absorbed moisture (a single H2O, molecular or as two -OH groups) in low-density amorphous InGaZnO₄ at 5.53 g/cc, at a site beside a void where it rests at charge 0 as two hydroxyls, with O bonded to In at 2.14 Å, In at 2.21 Å, In at 2.26 Å, and O bonded to In at 2.14 Å, In at 2.20 Å; DFT-HSE06 (remark: a learned potential made the glass; not checked against measurements, and a related check on crystals missed; one site in one model; includes a lasting rearrangement of the glass); total energy of the two-hydroxyl configuration minus that of the molecular configuration: -0.57 eV